DFT results

a-InGaZnO4 at a low density of 5.53 g/cm³, Zn atom (bonded to 4 O; 3.84 Å from the defect) at an O vacancy holding two H (charge +2; as one H on metal and a hydroxyl; the missing O was bonded to 1 In and 2 Ga; nearest metals Ga at 1.7 Å, In at 2.2 Å, Ga at 2.5 Å, Zn at 3.0 Å and Ga at 3.5 Å) by r²SCAN (remark: not checked against measurements; a learned potential made the glass; without the cell's charged background, about 0.2 eV higher per unit of positive charge; with the core hole its sign may differ) -> initial-state ΔBE(Zn 1s) vs. the Zn mean in the defect-free film 0.28 eV, Zn 1s binding energy shift in the initial-state approximation, relative to the same atom without the defect -0.01 eV